With MACE-MPA-0 (machine-learned potential), we obtain for CdHgPBr (Pmm2) (+1% uniaxial strain along [010]) an energy relative to the unstrained structure of 0.627 meV atom⁻¹ and a uniaxial tensile stress (negative in compression) of 0.654 GPa. With LDA, we obtain for thiospinel CuTi2S4 (Fd-3m) (+1% biaxial strain in the (001) plane) an energy relative to the unstrained structure of 1.651 meV atom⁻¹ and an average of the two in-plane principal stresses (tension taken as positive) of 1.500 GPa. Calculations on SnZrO3 (R3m, #160) (biaxially strained by +1% in the (0001) plane) with PET-MAD-S 1.6+D3(BJ) (machine-learned potential) yield an energy relative to the unstrained structure of 2.363 meV atom⁻¹ and an average of the two in-plane principal stresses (tension taken as positive) of 2.602 GPa. Calculations on GaSb (+2% [111] uniaxial strain) with LDA yield an energy relative to the unstrained structure of 3.280 meV atom⁻¹ and a uniaxial tensile stress (negative in compression) of 1.887 GPa. With PET-OMAD-S (machine-learned potential), we obtain for NbReSi4 (C2/m) (+2.4% biaxial strain in the (001) plane) an energy relative to the unstrained structure of 18.84 meV atom⁻¹ and an average of the two in-plane principal stresses (tension taken as positive) of 8.881 GPa. With PET-OMat-S (machine-learned potential), we obtain for LuYO3 (P3m1) (-1% biaxial strain in the (0001) plane) an energy relative to the unstrained structure of 2.412 meV atom⁻¹ and an average of the two in-plane principal stresses (tension taken as positive) of -2.971 GPa. Calculations on SiSn (Pmma, #51) (biaxially strained by +1.5% in the (001) plane) with GFN1-xTB (tight binding) yield an energy relative to the unstrained structure of 2.758 meV atom⁻¹ and an average of the two in-plane principal stresses (tension taken as positive) of 1.129 GPa. Calculations on Hf3ZrS7Se (Cm, #8) (+2.4% [010] uniaxial strain) with PET-OMat-S+D3(BJ) (machine-learned potential) yield an energy relative to the unstrained structure of 4.823 meV atom⁻¹ and a uniaxial tensile stress (negative in compression) of 2.889 GPa. Calculations on NiPtF6 (R-3, #148) (biaxially strained by -1.5% in the (0001) plane) with PET-OMat-S (machine-learned potential) yield an energy relative to the unstrained structure of 0.817 meV atom⁻¹ and an average of the two in-plane principal stresses (tension taken as positive) of -0.721 GPa. With CHGNet 0.3.0 (machine-learned potential), we obtain for ScAl3C3 (P63/mmc, #194) (-0.5% [0001] uniaxial strain) an energy relative to the unstrained structure of 0.188 meV atom⁻¹ and a uniaxial tensile stress (negative in compression) of -0.963 GPa. With PBEsol, we obtain for C49-TiSi2 ((001)-plane biaxial strain: +1.5%, cell clamped out of plane) an energy relative to the unstrained structure of 5.638 meV atom⁻¹ and an average of the two in-plane principal stresses (tension taken as positive) of 4.433 GPa. With SevenNet-0+D3(BJ) (machine-learned potential), we obtain for CdI2-type SnSe2 (-3% [1-100] uniaxial strain) an energy relative to the unstrained structure of 4.217 meV atom⁻¹ and a uniaxial tensile stress (negative in compression) of -1.620 GPa. Calculations on a two-dimensional (2D) nanosheet of HfZrSn2Se8 (+3% in-plane biaxial strain) with PBEsol yield an energy relative to the unstrained structure of 14.32 meV atom⁻¹ and an average in-plane stress (tensile positive) of 1.904 N/m. Calculations on HfTiSi4 (Amm2) (+1.2% uniaxial strain along [100]) with PET-OMat-S (machine-learned potential) yield an energy relative to the unstrained structure of 1.417 meV atom⁻¹ and a uniaxial tensile stress (negative in compression) of 2.422 GPa. Calculations on A15 Nb3Ga (Pm-3n) (-1.5% uniaxial strain along [001]) with PET-OMAD-S (machine-learned potential) yield an energy relative to the unstrained structure of 2.187 meV atom⁻¹ and a uniaxial tensile stress (negative in compression) of -2.893 GPa. With PBE+D3(BJ), we obtain for CdZn2S3 (I-4m2) (+2% biaxial strain in the (001) plane) an energy relative to the unstrained structure of 3.595 meV atom⁻¹ and an average of the two in-plane principal stresses (tension taken as positive) of 1.315 GPa. With r2SCAN, we obtain for ZrMoCN (P3m1) (+3% uniaxial strain along [0001], other dimensions held) (remark: doubtful) an energy relative to the unstrained structure of 14.85 meV atom⁻¹. Calculations on a two-dimensional (2D) nanosheet of ZrSnSe4 (+2% in-plane biaxial strain) with PET-OMat-S (machine-learned potential) yield an energy relative to the unstrained structure of 6.773 meV atom⁻¹ and an average in-plane stress (tensile positive) of 1.205 N/m. With EAM (force field), we obtain for CoPdCu (P-3m1, #164) (biaxially strained by +1.5% in the (0001) plane) an energy relative to the unstrained structure of 4.652 meV atom⁻¹ and an average of the two in-plane principal stresses (tension taken as positive) of 3.746 GPa. With PBE+D3(BJ), we obtain for CaBi2SnO6 (R-3, #148) ((0001)-plane biaxial strain: +1.5%, cell clamped out of plane) an energy relative to the unstrained structure of 4.930 meV atom⁻¹ and an average of the two in-plane principal stresses (tension taken as positive) of 3.278 GPa. Calculations on CuAu-ordered GaAlAs2 (biaxially strained by +1% in the (001) plane) with LDA yield an energy relative to the unstrained structure of 1.610 meV atom⁻¹ and an average of the two in-plane principal stresses (tension taken as positive) of 1.145 GPa. Calculations on HfTi2VO8 (P2, #3) (+2% [010] uniaxial strain, lateral dimensions fixed) with PET-OMat-S (machine-learned potential) yield an energy relative to the unstrained structure of 3.853 meV atom⁻¹ and a uniaxial tensile stress (negative in compression) of 4.903 GPa. With MACE-MPA-0+D3(BJ) (machine-learned potential), we obtain for Ba2ZrTiO6 (P4/mmm) (-1.2% uniaxial strain along [110]) an energy relative to the unstrained structure of 1.549 meV atom⁻¹ and a uniaxial tensile stress (negative in compression) of -2.963 GPa. With PET-MAD-S 1.6 (machine-learned potential), we obtain for NiCu2 (I4/mmm) (+1.6% biaxial strain in the (001) plane, other dimensions held) an energy relative to the unstrained structure of 5.778 meV atom⁻¹ and an average of the two in-plane principal stresses (tension taken as positive) of 4.981 GPa.